Simulation summary

Li4ZnTeO6 (C2) by r2SCAN → energy of formation -1.9 eV/atom
Eu1 H6 Na1 Rh1 (#216) by r2SCAN → energy of formation -0.6 eV/atom
Ag1 Al1 Au6 (#123) by r2SCAN → energy of formation -0.1 eV/atom
Cu2 Ge1 Pd1 Se4 (#121) by r2SCAN → energy of formation -0.2 eV/atom
Cl6 K2 Na1 Pu1 (#14) by r2SCAN+U → energy of formation -2.3 eV/atom
Ca1 O4 Si1 Zn1 (#63) by r2SCAN → energy of formation -2.8 eV/atom
Ba3 Zn2 (#123) by r2SCAN → energy of formation -0.1 eV/atom
Cu2 Na1 P1 Se4 (#121) by r2SCAN → energy of formation -0.4 eV/atom
Li1 Lu1 S1 Te1 (#156) by r2SCAN+rVV10 → energy of formation -1.7 eV/atom
O8 P2 Pd1 Sr1 (#147) by r2SCAN → energy of formation -2.1 eV/atom
Ba2P2Se6 (R-3) by r2SCAN+rVV10 → energy of formation -1.2 eV/atom
P1 S1 Zr1 (#71) by r2SCAN → energy of formation -1.5 eV/atom
Fe2 Ga4 Zr3 (#12) by r2SCAN → energy of formation -0.5 eV/atom
Br6 Ca1 Na1 Sm1 (#163) by r2SCAN+rVV10 → energy of formation -2.1 eV/atom
Co12 P7 V2 (#174) by r2SCAN → energy of formation -0.5 eV/atom
Ag2 Ba1 Ge1 S1 Te3 (#1) by r2SCAN+rVV10 → energy of formation -0.7 eV/atom